Relaxed structures from a DFT study of Zn on Al's site at the Al core of the 30° Shockley partial in AlAs (F-43m)

They can include metastable forms and reference structures, such as a clean host or a free molecule. Learned potentials proposed many of the starting structures, and made any amorphous part.

The defect in the dipole's cell (Al287As288Zn, charge +1), relaxed in r2SCAN:
576
Lattice="21.4726 -19.6914 0.9582 20.3661 19.6914 -0.876 0 0 16.0645" pbc="T T T"
As 12.513 9.414 -0.372
Al 14.849 10.224 -0.254
Al 28.768 10.235 -0.314
As 17.217 6.142 -0.201
As 24.187 6.132 -0.168
Al 19.542 6.952 -0.168
Al 26.495 6.957 -0.228
As 19.513 9.41 -0.188
As 26.463 9.411 -0.234
Al 21.833 10.224 -0.182
As 14.875 12.692 -0.234
As 21.833 12.683 -0.152
Al 17.209 13.505 -0.161
Al 24.147 13.501 -0.181
As 21.949 2.855 -0.08
Al 17.288 3.687 -0.131
Al 24.26 3.673 -0.107
As 17.271 15.97 -0.078
As 24.169 15.959 -0.108
Al 19.608 16.804 -0.053
Al 15.24 0.416 0.043
Al 22.082 0.399 0.05
As 12.995 -0.46 0.127
As 19.769 -0.414 0.059
Al 19.907 -2.868 0.173
Al 26.913 -2.838 0.241
Al 13.017 -2.923 0.28
As 29.341 -6.955 0.391
As 31.682 -3.605 0.379
Al 10.744 -6.306 0.461
Al 31.667 -6.096 0.481
As 10.779 -3.895 0.467
As 8.402 -7.014 0.591
Al 6.102 -2.9 0.705
Al 34.04 -2.893 0.778
As 6.148 -0.427 0.845
Al 3.909 0.445 0.948
As 34.306 -0.42 1.089
As 41.27 -0.422 1.056
Al 38.975 0.418 1.111
As 4.236 2.887 1.199
Al 6.597 3.686 1.268
Al 34.59 3.778 1.423
As 6.653 6.146 1.373
Al 32.217 0.66 1.531
As 34.592 6.215 1.489
As 32.268 3.043 1.624
Al 9 6.931 1.557
Al 11.346 10.254 1.614
As 11.441 2.818 1.665
As 13.708 6.136 1.713
Al 29.949 7.007 1.655
As 29.941 9.452 1.679
As 9.596 -0.614 1.753
Al 13.765 3.677 1.788
Al 27.709 3.707 1.797
As 20.707 6.134 1.848
As 27.655 6.163 1.783
Al 23.023 6.949 1.837
Al 16.039 6.952 1.794
As 16.022 9.414 1.767
As 22.991 9.406 1.822
Al 18.35 10.226 1.818
Al 25.304 10.223 1.782
As 18.365 12.688 1.848
As 25.297 12.678 1.81
As 18.459 2.862 1.899
As 25.42 2.855 1.908
Al 20.778 3.676 1.912
Al 20.689 13.507 1.866
As 20.74 15.969 1.946
Al 23.06 16.804 1.927
Al 25.582 0.394 2.014
As 16.308 -0.415 2.106
As 23.269 -0.419 2.066
As 30.209 -0.43 2.103
Al 11.787 0.404 2.054
Al 18.613 0.409 2.063
As 18.764 -16.813 2.187
Al 21.083 -15.981 2.156
As 21.146 -13.522 2.238
As 21.087 -3.689 2.188
Al 16.441 -2.871 2.212
Al 23.405 -2.873 2.192
Al 16.54 -12.678 2.291
Al 23.471 -12.703 2.251
As 16.535 -10.227 2.324
As 23.495 -10.242 2.282
Al 18.851 -9.415 2.281
Al 25.824 -9.427 2.329
As 18.827 -6.959 2.267
As 25.821 -6.965 2.304
Al 14.183 -6.163 2.347
Al 21.144 -6.145 2.253
As 14.142 -3.705 2.307
As 28.125 -3.676 2.286
Al 28.149 -6.14 2.375
Al 9.564 -3.014 2.393
Al 30.466 -2.859 2.359
As 30.495 -10.282 2.473
Al 11.894 -9.446 2.457
As 11.881 -7 2.493
As 32.835 -6.955 2.522
Al 7.239 -6.205 2.608
Al 35.177 -6.171 2.721
As 7.254 -3.754 2.663
Al 7.5 0.415 2.732
As 35.227 -3.697 2.797
Al 37.583 -2.892 2.89
As 2.84 -0.423 2.965
Al 0.551 0.422 3.018
As 37.759 -0.424 3.086
Al 35.486 0.46 3.132
As 7.819 2.824 3.262
As 35.671 2.903 3.417
Al 33.437 6.997 3.524
Al 10.19 3.589 3.607
As 10.182 6.073 3.594
As 12.513 9.411 3.646
Al 31.079 3.79 3.658
As 31.114 6.223 3.655
Al 12.512 6.934 3.698
Al 28.775 10.25 3.696
As 14.946 2.856 3.836
As 28.837 2.888 3.84
As 17.213 6.133 3.816
As 24.187 6.137 3.846
Al 19.539 6.948 3.849
Al 26.491 6.971 3.79
As 19.515 9.408 3.829
As 26.467 9.425 3.783
Al 14.846 10.23 3.762
Al 21.836 10.226 3.834
As 14.867 12.7 3.782
Al 24.163 13.51 3.834
As 21.948 2.858 3.931
Al 17.278 3.674 3.889
Al 24.253 3.679 3.901
As 21.846 12.688 3.863
Al 17.202 13.507 3.855
As 17.255 15.972 3.938
As 24.218 15.975 3.906
Al 29.001 0.447 4.032
Al 19.59 16.802 3.962
As 19.797 -0.419 4.066
As 26.724 -0.423 4.077
Al 15.087 0.408 4.081
Al 22.095 0.403 4.051
As 22.223 -16.81 4.159
Al 17.627 -15.974 4.21
Al 24.556 -15.982 4.173
As 17.61 -3.696 4.216
As 24.587 -3.692 4.225
Al 19.917 -2.874 4.186
As 12.749 -0.428 4.191
As 17.672 -13.516 4.288
As 24.626 -13.523 4.262
Al 19.992 -12.696 4.254
Al 26.961 -12.712 4.329
As 20.004 -10.238 4.287
As 26.993 -10.247 4.35
Al 15.376 -9.427 4.345
Al 22.327 -9.422 4.286
As 15.355 -6.975 4.339
As 22.311 -6.963 4.27
Al 17.664 -6.151 4.277
Al 24.637 -6.151 4.297
Al 12.959 -2.882 4.3
Al 26.912 -2.876 4.26
As 13.068 -10.256 4.433
As 29.337 -6.961 4.41
As 31.692 -3.639 4.43
Al 29.328 -9.437 4.458
Al 10.689 -6.146 4.484
Al 31.67 -6.127 4.511
As 10.646 -3.656 4.497
As 8.394 -6.991 4.604
Al 6.175 -2.899 4.717
Al 34.046 -2.896 4.81
As 6.435 -0.433 4.811
Al 4.094 0.413 4.935
As 34.296 -0.42 5.124
As 41.195 -0.423 5.07
Al 38.903 0.422 5.127
As 4.267 2.87 5.206
Al 6.616 3.675 5.268
As 6.663 6.138 5.377
Al 34.588 3.773 5.466
As 34.586 6.211 5.522
Al 32.222 0.657 5.628
Al 9.005 6.929 5.567
Al 11.348 10.249 5.634
As 11.398 2.788 5.706
As 32.261 3.039 5.664
As 13.696 6.117 5.733
Al 29.942 7.012 5.678
As 29.937 9.454 5.686
Al 13.743 3.652 5.814
As 27.65 6.159 5.793
Al 16.031 6.943 5.809
As 16.018 9.407 5.778
As 22.99 9.403 5.84
Al 18.348 10.223 5.832
Al 25.302 10.219 5.802
As 25.292 12.673 5.833
As 18.465 2.861 5.913
As 25.399 2.858 5.924
Al 20.782 3.676 5.929
Al 27.683 3.706 5.852
As 20.708 6.132 5.864
Al 23.024 6.946 5.855
As 18.365 12.686 5.858
Al 20.69 13.508 5.876
As 20.744 15.97 5.949
Al 23.064 16.81 5.926
Al 18.626 0.407 6.048
As 16.328 -0.422 6.06
As 23.239 -0.425 6.081
As 30.156 -0.425 6.094
Al 25.534 0.403 6.059
As 18.745 -16.812 6.207
Al 21.069 -15.981 6.174
As 21.081 -3.692 6.209
Al 16.441 -2.877 6.211
Al 23.397 -2.879 6.214
As 21.138 -13.522 6.255
Al 16.536 -12.68 6.314
Al 23.463 -12.699 6.268
As 16.531 -10.229 6.347
As 23.49 -10.24 6.298
Al 18.847 -9.417 6.301
Al 25.82 -9.429 6.348
As 18.822 -6.962 6.289
As 25.815 -6.967 6.322
Al 14.186 -6.17 6.347
Al 21.14 -6.149 6.273
As 14.142 -3.714 6.284
As 28.108 -3.686 6.313
Al 11.66 0.389 6.273
Al 11.893 -9.453 6.44
As 11.883 -7.008 6.437
Al 28.145 -6.154 6.398
Al 30.443 -2.882 6.383
As 30.496 -10.285 6.488
As 32.839 -6.964 6.549
Al 7.235 -6.217 6.637
Al 9.537 -3.011 6.63
Al 35.176 -6.161 6.743
As 7.232 -3.771 6.717
As 35.22 -3.686 6.834
Al 37.577 -2.886 6.913
As 2.861 -0.414 6.906
Al 0.563 0.422 6.979
Al 7.369 0.44 6.954
As 37.731 -0.42 7.12
Al 35.442 0.448 7.236
As 9.542 -0.606 7.253
As 7.782 2.858 7.3
As 35.659 2.897 7.455
Al 10.168 3.607 7.637
As 10.174 6.085 7.613
Al 33.423 7.018 7.553
Al 31.076 3.799 7.71
As 31.104 6.234 7.67
Al 12.51 6.935 7.716
As 12.516 9.409 7.663
Al 28.768 10.232 7.714
As 14.969 2.857 7.849
As 17.218 6.141 7.831
Al 26.491 6.953 7.816
As 19.513 9.409 7.844
As 26.462 9.407 7.8
Al 14.85 10.227 7.775
As 14.875 12.696 7.792
As 28.83 2.889 7.859
Al 17.289 3.685 7.902
Al 24.252 3.674 7.937
As 24.185 6.131 7.866
Al 19.542 6.951 7.865
Al 21.833 10.223 7.851
As 21.834 12.683 7.879
Al 17.21 13.508 7.867
Al 24.147 13.501 7.851
As 17.273 15.972 7.946
As 24.169 15.96 7.923
As 21.945 2.854 7.954
Al 19.607 16.806 7.973
As 19.767 -0.416 8.089
As 26.684 -0.424 8.083
Al 15.242 0.415 8.076
Al 22.077 0.399 8.081
Al 28.952 0.445 8.053
As 22.228 -16.811 8.163
Al 17.612 -15.979 8.234
Al 24.562 -15.984 8.175
As 17.593 -3.688 8.234
As 24.578 -3.697 8.243
Al 19.905 -2.871 8.204
As 12.996 -0.461 8.16
As 17.669 -13.52 8.308
As 24.629 -13.526 8.268
Al 19.987 -12.7 8.273
Al 26.966 -12.722 8.339
As 20.004 -10.242 8.304
Al 22.325 -9.425 8.305
As 22.309 -6.967 8.287
Al 24.633 -6.155 8.316
Al 17.654 -6.146 8.296
Al 13.017 -2.924 8.312
Al 26.898 -2.875 8.29
As 26.995 -10.255 8.364
Al 15.365 -9.418 8.364
As 15.34 -6.963 8.358
As 29.338 -6.963 8.429
As 31.691 -3.623 8.444
As 13.048 -10.224 8.451
Al 29.329 -9.44 8.474
Al 10.744 -6.308 8.492
Al 31.668 -6.112 8.525
As 10.78 -3.897 8.499
As 8.402 -7.017 8.619
Al 6.102 -2.9 8.736
Al 34.044 -2.828 8.844
As 6.148 -0.428 8.874
Al 3.91 0.445 8.976
As 41.26 -0.419 9.068
Al 38.96 0.416 9.121
As 34.185 -0.369 9.187
As 4.237 2.887 9.23
Al 6.598 3.685 9.301
As 6.654 6.145 9.405
Al 34.537 3.765 9.496
As 34.585 6.208 9.534
Al 9 6.93 9.59
Al 11.348 10.251 9.648
As 11.442 2.817 9.698
As 32.233 3.028 9.668
As 13.708 6.135 9.746
Al 29.944 7.018 9.703
As 29.937 9.46 9.708
As 9.596 -0.614 9.786
Al 13.766 3.676 9.821
As 27.658 6.148 9.816
Al 16.04 6.952 9.825
As 16.022 9.414 9.795
Al 18.35 10.227 9.85
Al 25.304 10.223 9.816
As 25.297 12.679 9.842
As 18.461 2.861 9.933
Al 27.713 3.69 9.904
As 20.708 6.133 9.882
Al 23.024 6.947 9.876
As 22.992 9.405 9.856
As 18.364 12.69 9.877
Al 20.688 13.509 9.896
As 30.075 -0.433 10.024
As 25.416 2.857 9.951
Al 20.779 3.675 9.952
As 20.739 15.971 9.974
Al 23.059 16.805 9.957
As 16.312 -0.414 10.139
As 23.253 -0.423 10.101
Al 11.787 0.403 10.087
Al 18.617 0.409 10.099
Al 25.554 0.402 10.101
As 18.756 -16.816 10.217
Al 21.075 -15.983 10.185
As 21.08 -3.691 10.221
Al 16.442 -2.87 10.245
Al 23.397 -2.877 10.235
As 21.143 -13.525 10.269
Al 16.529 -12.681 10.33
Al 23.468 -12.707 10.282
As 23.49 -10.247 10.314
Al 18.847 -9.417 10.315
As 18.824 -6.962 10.3
As 25.81 -6.974 10.338
Al 21.141 -6.147 10.288
As 14.142 -3.704 10.339
As 28.094 -3.696 10.33
Al 32.208 0.677 10.333
As 16.532 -10.229 10.358
Al 25.818 -9.434 10.362
Al 14.183 -6.162 10.38
Al 28.137 -6.155 10.414
Al 9.564 -3.015 10.425
Al 30.414 -2.843 10.376
As 30.496 -10.284 10.507
Al 11.893 -9.445 10.493
As 11.881 -6.999 10.524
As 32.843 -6.961 10.557
Al 7.239 -6.206 10.639
Al 35.183 -6.166 10.749
As 7.253 -3.755 10.694
As 35.243 -3.7 10.825
Al 7.497 0.414 10.764
Al 37.595 -2.886 10.919
As 2.838 -0.422 10.99
Al 0.549 0.422 11.037
As 37.813 -0.428 11.107
Al 35.518 0.387 11.181
As 7.819 2.823 11.295
As 35.665 2.863 11.45
Al 10.189 3.589 11.639
As 10.182 6.072 11.627
Al 33.429 7.007 11.564
Al 31.134 3.825 11.721
As 31.104 6.258 11.697
Al 12.512 6.934 11.732
As 12.514 9.41 11.679
Al 28.776 10.252 11.731
As 17.213 6.134 11.848
Al 26.497 6.968 11.827
As 26.469 9.423 11.813
Al 14.848 10.227 11.792
As 14.871 12.694 11.809
As 14.946 2.856 11.869
As 28.888 2.857 11.889
Al 17.279 3.675 11.922
As 24.192 6.134 11.882
Al 19.539 6.949 11.883
As 19.514 9.41 11.861
Al 21.836 10.227 11.867
As 21.844 12.69 11.895
Al 17.203 13.506 11.887
Al 24.162 13.512 11.866
As 24.215 15.977 11.937
As 21.953 2.857 11.969
Al 24.262 3.674 11.958
As 17.261 15.969 11.969
Al 19.593 16.802 11.994
As 19.802 -0.418 12.103
As 26.709 -0.418 12.132
Al 15.088 0.408 12.114
Al 22.103 0.403 12.102
Al 29.02 0.377 12.097
As 22.222 -16.809 12.185
Al 17.603 -15.985 12.24
Al 24.554 -15.981 12.202
As 17.611 -3.694 12.249
Al 19.919 -2.872 12.223
As 12.75 -0.427 12.223
As 17.672 -13.524 12.319
As 24.627 -13.523 12.293
Al 19.988 -12.7 12.285
As 20.003 -10.241 12.319
Al 22.325 -9.424 12.319
As 22.309 -6.966 12.303
Al 24.633 -6.152 12.333
Al 17.666 -6.148 12.311
As 24.579 -3.695 12.262
Al 12.959 -2.881 12.332
Al 26.9 -2.866 12.309
Al 26.961 -12.709 12.361
As 26.996 -10.245 12.382
Al 15.377 -9.421 12.379
As 15.356 -6.97 12.372
As 29.345 -6.953 12.442
As 31.71 -3.606 12.43
As 13.071 -10.246 12.467
Al 29.331 -9.429 12.49
Al 10.689 -6.144 12.517
Al 31.675 -6.093 12.528
As 10.646 -3.654 12.53
As 8.394 -6.988 12.637
Al 6.173 -2.899 12.749
Al 34.084 -2.865 12.835
As 6.43 -0.433 12.843
Al 32.289 0.651 12.933
Al 4.089 0.414 12.966
As 41.224 -0.425 13.101
As 34.445 -0.45 13.219
Al 38.938 0.418 13.15
As 4.265 2.87 13.237
Al 6.614 3.675 13.3
As 6.663 6.139 13.409
Al 34.567 3.772 13.48
As 34.601 6.215 13.547
Al 9.004 6.931 13.598
As 11.397 2.788 13.739
As 32.292 2.995 13.691
Al 29.943 7.026 13.718
As 29.938 9.467 13.726
Al 11.346 10.258 13.662
Al 13.742 3.652 13.846
As 13.696 6.118 13.766
As 27.656 6.158 13.822
Al 16.031 6.943 13.841
As 16.018 9.407 13.812
Al 25.303 10.22 13.832
As 18.465 2.862 13.946
Al 27.727 3.697 13.893
As 20.71 6.133 13.897
Al 23.026 6.947 13.888
As 22.991 9.405 13.871
Al 18.348 10.223 13.865
As 18.364 12.687 13.892
As 25.292 12.674 13.864
Al 20.688 13.509 13.91
As 25.428 2.852 13.964
Al 20.782 3.676 13.964
As 20.742 15.971 13.985
Al 23.063 16.81 13.961
As 16.329 -0.42 14.093
As 23.259 -0.419 14.128
As 30.338 -0.344 14.072
Al 18.628 0.409 14.083
Al 25.572 0.391 14.146
As 18.752 -16.812 14.229
Al 21.071 -15.979 14.202
As 21.084 -3.689 14.244
Al 16.442 -2.875 14.245
As 21.143 -13.521 14.285
Al 16.54 -12.676 14.341
Al 23.466 -12.696 14.299
As 23.495 -10.237 14.33
Al 18.851 -9.413 14.333
As 18.826 -6.958 14.322
Al 21.143 -6.145 14.306
As 14.143 -3.711 14.317
As 28.132 -3.662 14.338
Al 23.401 -2.872 14.255
Al 30.453 -2.768 14.35
Al 11.659 0.389 14.305
As 16.537 -10.224 14.379
Al 25.824 -9.421 14.379
As 25.825 -6.959 14.353
Al 14.187 -6.166 14.379
Al 28.154 -6.126 14.423
As 30.497 -10.282 14.52
Al 11.894 -9.445 14.473
As 11.884 -7.002 14.47
As 32.837 -6.953 14.571
Al 7.235 -6.217 14.671
As 7.231 -3.77 14.75
Al 9.537 -3.011 14.663
Al 35.181 -6.176 14.773
As 35.24 -3.713 14.853
Al 37.589 -2.889 14.945
As 2.864 -0.414 14.944
Al 0.566 0.422 15.02
Al 7.367 0.439 14.986
As 37.817 -0.43 15.164
Al 35.549 0.447 15.206
As 9.54 -0.605 15.285
As 7.78 2.858 15.332
As 35.687 2.897 15.461
As 10.174 6.085 15.644
Al 33.434 7.029 15.565
Al 10.166 3.607 15.669
Al 31.086 3.797 15.67
As 31.126 6.238 15.699
Al 12.508 6.938 15.747
As 14.968 2.858 15.881
As 28.867 2.893 15.888
Zn 29.078 0.46 16.026
As 26.794 -0.407 16.131
As 22.228 -16.81 16.196
Al 24.562 -15.983 16.208
Al 17.63 -15.974 16.259
As 17.679 -13.516 16.336
As 24.63 -13.524 16.3
Al 19.995 -12.696 16.303
As 20.009 -10.238 16.335
Al 22.33 -9.421 16.336
As 22.316 -6.964 16.319
Al 17.657 -6.142 16.327
Al 24.639 -6.147 16.345
As 17.595 -3.686 16.267
As 24.596 -3.693 16.274
Al 26.967 -12.718 16.371
As 26.997 -10.251 16.395
Al 15.371 -9.412 16.393
As 15.343 -6.958 16.39
As 13.055 -10.214 16.482
Al 29.33 -9.433 16.504
